First-principles data

* Ni2Al3 (P-3m1, #164), Fe diffusion by exchange with a vacancy, on Al's site, paired with a vacancy of Al, rich limits set by the pure elements or spontaneous vacancies, ignoring other compounds: r2SCAN meta-GGA (remark: this method missed its lab check; diffusion in real samples may be far faster) activation energy of diffusion with equilibrium vacancies (Ni-rich) 3.13 eV, activation energy of diffusion with equilibrium vacancies (Al-rich) 4.20 eV